DFT results

According to r2SCAN-D4//ωB97X-D3(BJ), the gas-phase dissociative ionization e⁻ + SiF4(NHMe2) → SiF4⁺ + HNMe2 + 2 e⁻ (remark: not checked against measurements) has a thermochemical threshold at 0 K of 15.29 eV.